DFT results

Pd8Zn2Al [C2/m]; r2SCAN; worst-axis resistivity scaling figure of merit ρ0 × λ 24.4 ×10⁻¹⁶ Ω m²
CaAu2Sn [P63/mmc]; r2SCAN; worst-axis resistivity scaling figure of merit ρ0 × λ 16.3 ×10⁻¹⁶ Ω m²
ScPd4 [Imma]; r2SCAN; worst-axis resistivity scaling figure of merit ρ0 × λ 21.3 ×10⁻¹⁶ Ω m²
CaPd5Sb2 [Immm]; r2SCAN; worst-axis resistivity scaling figure of merit ρ0 × λ 21.5 ×10⁻¹⁶ Ω m²
HfAlSi [Cmcm]; r2SCAN; worst-axis resistivity scaling figure of merit ρ0 × λ 17.1 ×10⁻¹⁶ Ω m²
La3Te2S2 [C2/m]; r2SCAN+rVV10; worst-axis resistivity scaling figure of merit ρ0 × λ 67.8 ×10⁻¹⁶ Ω m²
Hg2In2ClF [Pmc21]; r2SCAN+rVV10; worst-axis resistivity scaling figure of merit ρ0 × λ 873 ×10⁻¹⁶ Ω m²
Pd5Ag2Zn [I4/mmm]; r2SCAN; worst-axis resistivity scaling figure of merit ρ0 × λ 11.8 ×10⁻¹⁶ Ω m²
LaPdSn [Pnma]; r2SCAN; worst-axis resistivity scaling figure of merit ρ0 × λ 26.1 ×10⁻¹⁶ Ω m²
SrMgAl2Ge2 [P-3m1]; r2SCAN; worst-axis resistivity scaling figure of merit ρ0 × λ 53.2 ×10⁻¹⁶ Ω m²
ordered Ta0.5Nb0.5Mn [P4/mmm]; r2SCAN; worst-axis resistivity scaling figure of merit ρ0 × λ 14.8 ×10⁻¹⁶ Ω m²
Sc4CuZn2Ga [R-3m]; r2SCAN; worst-axis resistivity scaling figure of merit ρ0 × λ 13.8 ×10⁻¹⁶ Ω m²
Zr6Pt2C [P21/c]; r2SCAN; worst-axis resistivity scaling figure of merit ρ0 × λ 57.8 ×10⁻¹⁶ Ω m²
Pt3Bi2Sb2 [P21/c]; r2SCAN; worst-axis resistivity scaling figure of merit ρ0 × λ 26.9 ×10⁻¹⁶ Ω m²
CaCo2Ga3 [Cmcm]; r2SCAN; worst-axis resistivity scaling figure of merit ρ0 × λ 46.3 ×10⁻¹⁶ Ω m²
Sc6CP3 [P21/c]; r2SCAN; worst-axis resistivity scaling figure of merit ρ0 × λ 38.5 ×10⁻¹⁶ Ω m²